DFT results

Crystal, Symmetry, System, Functional, Remark, Result
4H-SiC, "P63mc, no. 186", "S_C-N_i, 4H polytype, charge 0, spin 1/2, on the hexagonal site of C, about C1 symmetry, nucleus: Si with 4 C at 1.88 to 1.89 Å and 1 Si at 2.63 Å, 2.63 Å from the atom with the most spin", PBEsol on HSE06 geometries, this charge is never the stable one, ∫(ρ↑ − ρ↓) dV over the atom's Voronoi cell 0.050 electrons
Al, "Fm-3m, no. 225", "randomly distributed Re_Al substitutional defects, defect-to-lattice-site ratio 2.9:100, frozen ions, orientationally averaged", r2SCAN + Kubo-Greenwood on PBEsol geometries, -, ρ0 20.3 uOhm cm; concentration-normalised residual resistivity of the defects 7.0 μΩ cm per % of sites
CH3-functionalized amorphous SiO2 (4.1 Si-CH3 per nm²), -, "one impact of a neutral 25 eV Ar atom, normal incidence, impact parameter 1.54 Å to O (3.2 Å below the top) and 1.40 Å to another O (5.8 Å below the top), slab at 0 K, depths below the host's highest atom, negative above it", r2SCAN molecular dynamics, "the total energy wasn't well conserved; one trajectory, not a mean; a learned potential made the glass", total kinetic energy of the slab atoms after 465.2 fs 3.79 eV; total kinetic energy of the slab atoms after 505.7 fs 3.69 eV
clean rhodium (111) surface, -, "ordered monolayer of the phosphonic acid C11H25O3P (R-PO(OH)2 → RPO3H* + ½ H2, R = undecyl), 4.02 molecules/nm², 1 per cell", optB88-vdW on rev-vdW-DF2 geometries, this kind of calculation missed its lab check; such changes were mostly too negative; noisy by about 0.05 eV, WF shift vs. uncoated substrate -1.29 eV
monoclinic ZrO2, P21/c, "Ga on Zr's site next to La on Zr's site, charge -2, atom: O with 3 Zr at 2.03 to 2.13 Å, 2.9 Å from the defect", HSE06 ΔSCF on r2SCAN geometries, such values missed their lab check, ΔEB(O 1s) relative to the same site in the perfect lattice -1.12 eV; O 1s core-level binding energy shift relative to the average over O sites in the perfect crystal -0.87 eV
SiO2/GaN stack with interfaces on the polar GaN faces, -, "N vacancy (charge +1; 1.3 Å into the GaN from the interface at the Ga face (0001) of GaN; nearest its centre are O at 0.1 Å, Ga at 2.0 Å and Ga at 2.0 Å) in a stack", PBEsol on HSE06 geometries, atoms' shifts narrowly missed their lab check; one small model of the interface; atoms move off their sites, "defect-induced initial-state N 1s binding-energy shift averaged over 5 atoms 3.2 Å from the defect center (lower-valued of 2 site types at that distance) 0.43 eV; change in N 1s binding energy on introducing the defect (initial-state model, single atom, higher in value of 2 kinds of site 3.2 Å from the defect centre) 0.56 eV; defect-induced initial-state O 1s CLS of a single atom at 3.2 Å from the centre of the defect 0.61 eV; defect-induced initial-state N 1s CLS of a single atom at 3.3 Å from the centre of the defect 0.39 eV; defect-induced initial-state Si 2p CLS of a single atom at 3.5 Å from the centre of the defect 1.01 eV"
amorphous InGaZnO4 with 6.9 OH/nm², -, "band of the bend of OH bonded to Ga (one mode per cell) at the reacting site before the step O-SnMe3* + H2O → O-SnMe2(OH)* + CH4 (earlier: SnMe4 binds at O-H and loses Me as CH4), lateral cell size 1.2 nm²", rev-vdW-DF2, "not checked against measurements; one small patch, and a learned potential made the glass", IR intensity per cell from the dynamic dipole normal to the surface 12 km/mol
amorphous In-Ga-Zn oxide (In:Ga:Zn = 4:1:1), -, "Zn atom (bonded to 4 O; 3.92 Å from the defect) at an O vacancy holding one H (charge +1; as H on metal; the missing O was bonded to 3 In; nearest metals In at 2.1 Å, In at 2.3 Å, In at 2.5 Å, In at 3.1 Å and In at 3.2 Å)", r2SCAN meta-GGA, such values missed their lab check; a learned potential made the glass, nuclear quadrupole coupling constant C_Q of ⁶⁷Zn 21.2 MHz; quadrupole asymmetry parameter η 0.61
amorphous In-Ga-Zn oxide (In:Ga:Zn = 2:3:1), -, "Zn atom (bonded to 6 O; to 5 O without the defect; 2.55 Å from the defect) at interstitial H (charge -1; as a hydroxyl; nearest metals Ga at 2.4 Å, Zn at 2.6 Å, In at 2.8 Å, Ga at 3.0 Å and Ga at 3.1 Å)", HSE06 on r2SCAN geometries, "such values missed their lab check; a learned potential made the glass; metals trap two of the electrons, and in HSE06 such forms are almost never as stable as charge +1; includes a lasting rearrangement of the glass", nuclear quadrupole coupling constant C_Q of ⁶⁷Zn 15.1 MHz
β-Si3N4, -, "P_Si-Ti_Si, charge 0, spin 1/2, about C1 symmetry, nucleus: Si with 4 N at 1.67 to 1.76 Å, 2.95 Å from the atom with the most spin", DD-PBE0 on HSE06 geometries, -, ∫(ρ↑ − ρ↓) dV over the atom's Voronoi cell 0.005 electrons
"EtSH adsorbed on bare WC(0001), ending in W", -, "non-dissociative adsorption, θ = 1.14 nm⁻²", r2SCAN+rVV10, "at best metastable, as a reacted form is lower in r2SCAN+rVV10", "energy cost of deforming the surface to its adsorbed geometry 0.09 eV; ΔE_def of the adsorbate 0.04 eV; interaction energy between the deformed adsorbate and the deformed surface -2.03 eV; E_ads,nl (nonlocal dispersion part of the adsorption energy) -0.42 eV"
single Cd atom on freestanding pristine monolayer GaSe, -, at its adsorption site, r2SCAN+rVV10, this method missed its lab check, vertical distance from the sheet midplane 5.36 Å